{"formula": "K3NaP2O6F2", "sg": "P-3m1", "xc": "r2SCAN shifted to the HSE06 gap", "static index of refraction (electronic only)": 1.50, "high-frequency dielectric constant ε∞": 2.24, "n(589 nm)": 1.51, "long-wavelength birefringence": 0.022, "birefringence value (Δn) at λ = 589 nm": 0.023, "νd": 85}